Formula & Symmetry & System & Theory & Remark & Result \\
\hline
zircon-type HfSiO$_{4}$ & - & F$_{O}$-H$_{i}$, charge 0, C1 symmetry, local vibrational mode: the highest of 4, mainly a stretch of Si-H & HSE06 at r2SCAN's lattice & - & ω$_{harm}$ (96-site cell, 1 k-point) 2382 cm⁻¹ \\
indium zinc oxide (amorphous, 5 In per 1 Zn) & - & O atom (bonded to 3 In and 1 Zn; 2.85 Å from the defect) at an O vacancy holding one H (charge +1; as H on metal; the missing O was bonded to 3 In and 1 Zn; nearest metals In at 2.0 Å, Zn at 2.5 Å, In at 2.6 Å, In at 2.8 Å and In at 3.0 Å) & LAK on r2SCAN geometries & such values missed their lab check; a learned potential made the glass & ¹⁷O quadrupole coupling C_Q (eQV_zz/h) 1.16 MHz \\
H interstitial in amorphous Ga-Zn-O (Ga:Zn = 1:2) & - & N = 156 atoms, sample 1 & r2SCAN + transition-state theory & a learned potential made the glass; the activation energy is too high, to judge by measurements & effective activation energy of defect diffusion, charge state +1, 100 to 400 °C 1.14 eV; log D$_{0}$ (base 10, D$_{0}$ in cm²/s) from the Arrhenius relation D = D$_{0}$ exp(-E$_{a}$/kT), q = +1, 100 to 400 °C -2.2 \\
gaseous BHFCl & - & name: chlorofluoroborane & ωB97M-V without VV10//ωB97X-D3(BJ) & - & molecular dipole moment 0.73 D \\
CoSi2 & Fm-3m & Mn on Co's site & RPBE + defect scattering theory & not checked against measurements; the functionals differ widely & dilute-limit defect resistivity per at.% 4.94 μΩ cm per at.% \\
diamond cubic Si & Fd-3m & interstitial Y, charge +1, spin 1, about C3v symmetry & DD-PBE0 on HSE06 geometries & the ground state is unsure & total spin-up minus spin-down population of the Si atoms 1.71 electrons; total spin-up minus spin-down population of the Y atoms 0.29 electrons \\
P21/c HfO$_{2}$ with 6.25% of the cations replaced by Gd, charge-balanced by O vacancies at 1.56% site concentration & - & Hf$_{30}$Gd$_{2}$O$_{63}$ SQS supercell, one configuration, matched to the polar phase's (111) plane at +3% biaxial strain, own lowest-energy orientation & r2SCAN+rVV10 & not checked against measurements & average clamped static dielectric constant 18.3; static ε$_{zz}$ at fixed strain, z along the film normal, the long axis at about 55° and the twofold axis at about 55° to z, and z within the obtuse angle 18.4; ε$_{∞}$ (mean) 4.62; smallest principal static relative permittivity, strain-clamped 15.2; second-largest principal static permittivity at constant strain 19.1; highest principal static k value at fixed strain 20.5 \\
CH$_{3}$CH$_{2}$CH$_{2}$C adsorbed on Si-terminated t-WSi$_{2}$(112) & - & - & r2SCAN+rVV10//rev-vdW-DF2 & the same calculation in rev-vdW-DF2 missed its lab check & formation energy ΔE$_{f}$ with respect to gaseous CH$_{4}$ and H$_{2}$ 2.76 eV \\
Hf(NMe2)4 adsorbed on fluorinated rutile TiO2(110), with 5.2 terminal F and 5.2 bridging F per nm² & - & non-dissociative adsorption, θ = 0.87 nm⁻² & r2SCAN+rVV10 & the gap nearly closes, so it's sensitive to the cell and method; the surface is metastable, as it has a lower form; at best metastable, as a reacted form is lower in r2SCAN+rVV10 & sum of the net atomic Bader charges over the adsorbate 1.72 e; ΔE$_{vac}$ on adsorption -3.06 eV; adsorbate spin magnetic moment from Hirshfeld partitioning (absolute value) 1.98 μ_B \\
H* on clean Ni(100) & - & 1.04/nm² coverage & r2SCAN+rVV10 & - & surface deformation energy 0.01 eV; interaction term of the adsorption energy, with adsorbate and surface in their deformed geometries -2.93 eV; ΔE$_{c}$,nl on adsorption (nonlocal dispersion term) -0.04 eV; ΔE$_{ZPE}$ on adsorption 0.12 eV; highest adsorbate harmonic frequency 768 cm⁻¹ \\
gas-phase reaction SiH3Br → SiHBr + H2 & - & - & optB88-vdW//PBE0-D3(BJ) & not checked against measurements & Δ$_{r}$H(298 K) 173.3 kJ mol⁻¹ \\
low-density amorphous structure of InGaZnO$_{4}$ at 5.53 grams per cubic centimetre & - & O atom (bonded to 2 Ga and 1 Zn; 3.26 Å from the defect) at interstitial H (charge -1; as a hydroxyl; nearest metals Ga at 2.3 Å, Zn at 2.6 Å, In at 2.8 Å, In at 2.8 Å and Zn at 2.9 Å) & r2SCAN & not checked against measurements; a learned potential made the glass; it may ionize in a larger cell; metals trap two of the electrons, and in HSE06 such forms are almost never as stable as charge +1; includes a lasting rearrangement of the glass; without the cell's charged background, about 0.2 eV higher per unit of positive charge; with the core hole its sign may differ & initial-state oxygen 1s core-electron binding energy minus its mean value in the film without defects -0.17 eV; initial-state O 1s core-level shift (CLS) from the same atom's binding energy in the pristine structure -0.31 eV \\
indium zinc oxide (amorphous, 1 In per 3 Zn) & - & O atom (bonded to 3 In and 1 Zn; 3.17 Å from the defect) at an O vacancy holding two H (charge 0; as two H on metals; the missing O was bonded to 3 In and 1 Zn; nearest metals In at 2.1 Å, Zn at 2.1 Å, In at 2.2 Å, In at 2.6 Å and Zn at 2.9 Å) & LAK on r2SCAN geometries & such values missed their lab check; a learned potential made the glass & ¹⁷O quadrupole coupling C_Q (eQV_zz/h) -1.46 MHz \\
borophosphosilicate glass with a 3:2:14 molar ratio of boron to phosphorus to silicon (model composition Si$_{28}$B$_{6}$P$_{4}$O$_{75}$) & - & reaction P-O + H2O → P-OH + H-O of one molecule with one P-O bond, attack on P with 4 O ligands, at one bond of length 1.58 Å selected for a low TS, leaving O attached to 1 P and 1 Si at 131° relative to the bond & r2SCAN+rVV10 & not checked against measurements; the glass is a bond-switching model; other bonds change too & energy of the pre-reaction complex relative to the gas-phase molecule and the bare glass -0.59 eV \\
regular Al-Sn bond near the interface of amorphous Al2O3 on SnO(001) & - & 0.7 Å into the SnO from interface 1, total charge 0, reaction: Al-Sn + H2O → Al-OH + H-Sn & HSE06+D3(BJ) & one path at one site in one model; an end point may not be fully relaxed; not checked against measurements & back-reaction barrier, E$_{b}$,rev 1.42 eV \\
beta-SiC & - & Mn$_{i}$ defect, chemical potentials referenced to the elemental phases & r2SCAN with HSE06 band edges & a lower state may be missing; not checked against measurements & formation energy for E$_{F}$ in the middle of the band gap 4.36 eV; ground-state defect charge for E$_{F}$ − E$_{V}$ = E$_{g}$/2 2 e \\
H$_{2}$O* + Br* → HBr* + OH* on the Mo/N-terminated β-Mo$_{2}$N(001) surface & - & - & optB88-vdW//rev-vdW-DF2 & not checked against measurements & surface reaction energy ΔE, each adsorbate in its own cell 1.51 eV \\
Y-doped ferroelectric HfO$_{2}$ (Pca21, 6.25% cation substitution, 1.56% of O sites vacant for charge compensation) with dopants filling adjacent (001) cation planes one after another & - & zero stress, Hf$_{30}$Y$_{2}$O$_{63}$ supercell, single domain, axis 1 ∥ long axis, axis 3 ∥ P (fluorite reference) & HSE06 & not checked against measurements & piezoelectric modulus e$_{33}$ -1.20 C m⁻²; piezoelectric modulus e$_{31}$ -1.61 C m⁻²; piezoelectric modulus e$_{32}$ -1.39 C m⁻²; piezoelectric modulus e$_{15}$ -0.24 C m⁻²; piezoelectric modulus e$_{24}$ 0.53 C m⁻² \\
single Li atom on freestanding graphene with a H-terminated four-atom hole (one C and its three neighbours), one H on each of 6 rim atoms & - & - & RPBE on r2SCAN+rVV10 geometries & the same calculation in r2SCAN+rVV10 missed its lab check & E$_{ads}$ at the most favorable site, referenced to the isolated atom, positive for binding 1.73 eV; E$_{TS}$ − E$_{free}$ atom for penetration through the sheet -1.17 eV; relative energy of the deepest site (zero: adatom on pristine sheet) -0.70 eV; energy at the top of the pass-through path measured from the adatom state on the pristine monolayer -0.14 eV \\
additional Ba atom in carbon-doped oxide (SiCOH) with one methyl per Si atom & - & in the +2 charge state, mean over the most stable site of each cell & r2SCAN & the glass is a bond-switching model & Bader charge on the Ba atom 1.70 e; total magnetic moment 0 μ_B \\
Cu & Fm$\bar{3}$m & Ru impurity on the (111) surface, unreconstructed vicinal (557) surface, A-type steps, terrace width 12.4 Å, one Ru per 7.6 Å of step length, relative to Ru substituting for a surface Cu atom at the terrace center & RPBE on rescaled PBEsol geometries & not checked against measurements & E$_{site}$ (solute replacing Cu at the step edge) 0.46 eV; site energy of the solute embedded in the lower terrace in place of a top-layer copper atom at the step foot -0.09 eV; site energy as a step-attached adatom (extra Cu atom referenced to the bulk) 1.02 eV; relative energy of the adatom-on-terrace configuration (additional Cu atom taken at the bulk energy per atom) 1.95 eV \\
SiHOH* fragmentation step giving OH* + SiH* on an W(110) slab & - & - & harmonic transition-state theory on RPBE//rev-vdW-DF2 & - & log10(k$_{1}$/s⁻¹), forward step, T = 200 °C 3.4; log10(k$_{1}$/s⁻¹), forward step, T = 300 °C 5.0; log10(k$_{1}$/s⁻¹), forward step, T = 400 °C 6.0; log10 of the reverse rate constant in s⁻¹ at 300 °C, per site at unit coverages 6.1 \\
gas-phase dissociative electron attachment e⁻ + BH(OMe)2 → B(OMe)2 + H⁻ & - & - & PBE0-D3(BJ)//ωB97X-D3(BJ) & not checked against measurements & thermodynamic energy threshold E$_{thr}$ at 0 K 3.77 eV \\
cod adsorbed on Rh(211) & - & cod: 1,5-cyclooctadiene & rev-vdW-DF2 & - & shortest C–Rh bond length between adsorbate and surface 2.17 Å; r$_{max}$(C–C), adsorbate-internal bonds 1.53 Å \\
second transition state for Si-N bond cleavage in the silicon nitride cluster model Si(NH$_{2}$)$_{3}$-NH$_{2}$ by HF in water & - & 3 further explicit waters, etchant at 1 mol/L, associative path; at this point: Si-N breaks & B3LYP-D4/C-PCM & - & Si–N distance to the leaving group 2.879 Å; magnitude of the imaginary frequency ν‡ 82 cm⁻¹ \\
loss of one H atom from adsorbed CH$_{2}$CH$_{2}$CH$_{2}$C to the Ir(111) surface, leaving CHCH$_{2}$CH$_{2}$C* and H* & - & - & rev-vdW-DF2 & this method missed its lab check & activation energy (E$_{a}$) relative to the adsorbed reactant state 0.49 eV \\
HfZrO$_{4}$ & Pc & Sc$_{Hf}$-H$_{i}$, polar orthorhombic phase, alternating Hf and Zr (001) layers, charge state -2, C1 symmetry & HSE06 at r2SCAN's lattice & - & bond length r(H–Zr) in the defect centre 1.961 Å \\
clean monoclinic ZrO$_{2}$($\bar{1}$11) surface & - & C atom (bonded to 2 H and 2 C; one of 2 alike) of intact adsorbed Ru(EtCp)2, adsorption density 0.75 nm⁻² & HSE06 ΔSCF on r2SCAN+rVV10 geometries & not checked against measurements & core-level C 1s binding-energy shift (relative to C bonded to 2 H and 2 C in gaseous Ru(EtCp)2) 0.04 eV \\
clean Ru(0001) & - & band of the symmetric C-H stretch of CH3 bonded to Si (one mode per cell) at the reacting site before the step Cl* + SiMe3* → SiMe3Cl (earlier: SiMe3Cl dissociates at its bond to Cl), 1.0 nm² surface cell & PBEsol & not checked against measurements & out-of-plane IR intensity per cell 7.6 km/mol \\
PtAl & P2$_{1}$3 & self-supporting film (orientation (100), thickness 0.24 nm), thickness 2 atomic layers, two mixed Al/Pt surfaces, each cut 0.92 Å above the underlying Al/Pt layer & PBEsol on rescaled r2SCAN geometries & - & density of states at the Fermi level 0.447 states/(eV atom) \\
amorphous Al$_{2}$O$_{3}$ with 7.2 OH/nm² & - & reaction O-H* + HBpin → O-B(pin)* + H2 (HBpin = pinacolborane), A = 1.11 nm², P = 10 Pa & transition-state theory on optB88-vdW//r2SCAN+rVV10 & r2SCAN+rVV10 missed its lab check on sticking probabilities; a higher saddle may lie on the way; includes a surface proton's move; one patch of a glass that a learned potential made; other bonds change too; the slab has a lower form & log₁₀ of the net reaction rate per surface site (s⁻¹) at 150 °C, side reactions ignored 3.7; log₁₀ of the net reaction rate per surface site (s⁻¹) at 250 °C, side reactions ignored 3.0; log₁₀ of the net reaction rate per surface site (s⁻¹) at 350 °C, side reactions ignored 2.3; log₁₀ of the net reaction rate per surface site (s⁻¹) at 450 °C, side reactions ignored 1.8 \\
polar orthorhombic (Pca21) ZrO2 with Sn on 12.5% of the cation sites & - & stress-free, one quasi-random Zr28Sn4O64 cell, uniform polarization reversal with the polar and spacer layers swapping roles & r2SCAN+rVV10 & not checked against measurements & total energy change on polarization reversal with the dopant configuration frozen 0.4 meV per formula unit; spontaneous polarisation along c, taken as half the switched charge 47.9 μC/cm2 \\